1. wurtzite AlN [P63mc], As on Al's site, in its lowest form at each charge: DFT-r2SCAN (remark: not checked against measurements) relaxation volume of the defect with charge +2, electron chemical potential at the VBM 1.3 Å³, relaxation volume in charge state +2 with the Fermi level at the conduction band minimum 14.8 Å³, strain derivative of the defect formation energy, dE_f/dε, for biaxial tension in the (001) plane, q = +2, E_F at the VBM 186 meV/%, first derivative of the defect formation energy with respect to tensile strain, [100] uniaxial stress, q = +2, Fermi level pinned at the top of the valence band 66 meV/%
2. monoclinic hafnium(IV) oxide [P21/c, #14], point defect Ar_i, lowest-energy structure on the migration pathway: DFT-PBEsol (remark: not checked against measurements) relaxation volume of the defect with charge 0 13.5 Å³
3. InGaZnO4 [P2/m], Re on Ga's site, with its cations ordered, in its lowest form at each charge: DFT-r2SCAN (remark: not checked against measurements) relaxation volume of the defect with charge +2, electron chemical potential at the VBM 11.4 Å³, relaxation volume in charge state +2 with the Fermi level at the conduction band minimum 17.8 Å³
4. SiC (carborundum) [P63mc, #186], S_Si at a triple Shockley stacking fault (3SSF) of type (5,3) on (0001), 4H polytype, Zhdanov notation read towards the Si face, charge state 0: r2SCAN (VASP) V_rel (far from the fault) 3.9 Å³
5. diamond cubic elemental silicon [Fd-3m, #227], point defect Cr_i, lowest-energy structure on the migration pathway: DFT-HSE06 (remark: the same calculation in r2SCAN missed its lab check) relaxation volume of the defect with charge +1, electron chemical potential at the VBM 8.9 Å³, relaxation volume in charge state +1 with the Fermi level at the conduction band minimum 6.0 Å³
6. HfZrO4 (hafnium zirconate) [Pc, #7], C_O–Si_Hf center, alloy with ordered site occupancies, energetically preferred defect structure taken separately for each charge: DFT-HSE06 (remark: not checked against measurements) relaxation volume of the defect with charge +1, electron chemical potential at the VBM 4.1 Å³, relaxation volume in charge state +1 with the Fermi level at the conduction band minimum 5.8 Å³
7. fcc metallic silver, point defect O_i, lowest-energy structure on the migration pathway: DFT-r2SCAN (remark: a doubtful electronic state; the same calculation in PBEsol missed its lab check) defect relaxation volume 13.4 Å³
8. rocksalt magnesium monoxide, point defect B_Mg, lowest-energy structure taken separately for each charge: DFT-HSE06 (remark: not checked against measurements) relaxation volume of the defect with charge 0 2.6 Å³
9. HfAl intermetallic [Cmcm, #63], Hf_Al antisite paired with an Al interstitial, lowest-energy structure identified: DFT-r2SCAN relaxation volume in a 96-site supercell 28.7 Å³
10. C [Fd-3m], N on C's site next to O on C's site, in its lowest form at each charge: DFT-r2SCAN relaxation volume of the defect with charge -1, electron chemical potential at the VBM 4.5 Å³, relaxation volume in charge state -1 with the Fermi level at the conduction band minimum 3.7 Å³, lower bound over defect orientations of the formation energy change per unit tensile biaxial strain in the (001) plane, charge -1, Fermi level at VBM -315 meV/%, maximum dE_f/dε over defect orientations for biaxial tensile strain in the (001) plane, q = -1, E_F at the VBM -48 meV/%, minimum ∂E_form/∂ε over orientations, uniaxial tension along [110] with lateral relaxation, charge state -1, Fermi level at E_v -161 meV/%, max. dE_f/dε over orientations (uniaxial stress ∥ [110], tensile ε > 0, q = -1, E_F = E_VBM) 113 meV/%
11. alpha-quartz silicon(IV) oxide, point defect Sc_Si, lowest-energy structure taken separately for each charge: DD-r2SCAN (remark: not checked against measurements) relaxation volume of the defect with charge 0 22.0 Å³
12. zincblende boron nitride, point defect H_i, lowest-energy structure taken separately for each charge: DFT-HSE06 (remark: not checked against measurements) relaxation volume of the defect with charge +1, electron chemical potential at the VBM 4.0 Å³, relaxation volume in charge state +1 with the Fermi level at the conduction band minimum 4.5 Å³, lower bound over defect orientations of the formation energy change per unit tensile biaxial strain in the (001) plane, charge +1, Fermi level at VBM -173 meV/%, maximum dE_f/dε over defect orientations for biaxial tensile strain in the (001) plane, q = +1, E_F at the VBM -127 meV/%, minimum ∂E_form/∂ε over orientations, uniaxial tension along [110] with lateral relaxation, charge state +1, Fermi level at E_v -150 meV/%, max. dE_f/dε over orientations (uniaxial stress ∥ [110], tensile ε > 0, q = +1, E_F = E_VBM) -25 meV/%
13. B2 nickel monoaluminide [Pm-3m, #221], point defect Zr_Ni: DFT-r2SCAN (remark: not checked against measurements) defect relaxation volume 17.2 Å³, slope of the defect formation energy versus biaxial strain in the (001) plane (tensile positive) -136 meV/%, strain derivative of the defect formation energy under uniaxial tension along [100] -42 meV/%
14. beta-trisilicon tetranitride [P63/m, #176], B_Si–C_Si center, lowest-energy structure taken separately for each charge: DFT-r2SCAN (remark: not checked against measurements) relaxation volume of the defect with charge +1, electron chemical potential at the VBM -10.4 Å³, relaxation volume in charge state +1 with the Fermi level at the conduction band minimum -8.1 Å³
15. diamond-cubic germanium, F_i–F_i center, lowest-energy structure taken separately for each charge: DFT-r2SCAN relaxation volume of the defect with charge 0 17.7 Å³, min. slope of formation energy vs. (001) biaxial tensile strain across orientational variants of the defect, charge 0 -190 meV/%, largest (most positive or least negative) strain derivative of the formation energy among defect orientations, (001) biaxial tension, q = 0 -59 meV/%, lowest slope of formation energy vs. tensile strain among defect orientations, uniaxial stress along [110], charge 0 -174 meV/%, maximum ∂E_form/∂ε over orientations, uniaxial tension along [110] with lateral relaxation, charge state 0 -8 meV/%
16. monoclinic ZrO2 [P21/c], Be on Zr's site, in its lowest form at each charge: DFT-r2SCAN (remark: not checked against measurements) relaxation volume of the defect with charge -2, electron chemical potential at the VBM 5.6 Å³, relaxation volume in charge state -2 with the Fermi level at the conduction band minimum 5.3 Å³, strain derivative of the defect formation energy, dE_f/dε, for biaxial tension in the (001) plane, q = -2, E_F at the VBM -57 meV/%, first derivative of the defect formation energy with respect to tensile strain, [100] uniaxial stress, q = -2, Fermi level pinned at the top of the valence band -115 meV/%
17. beta-gallium sesquioxide [C2/m, #12], point defect Fe_Ga, lowest-energy structure taken separately for each charge: DD-r2SCAN (remark: not checked against measurements) relaxation volume of the defect with charge 0 1.9 Å³
18. Al2La intermetallic [Fd-3m, #227], point defect Vac_Al: DFT-r2SCAN relaxation volume in a 192-site supercell -3.7 Å³, shortest vacancy–Al distance 2.91 Å